Calculated properties

Crystal; Space group; Theory; Density of states within about 0.2 eV of the Fermi level [states/eV per atom]
Al₆CoLa; P4/mmm, tetragonal; vdW-DF-cx; 0.419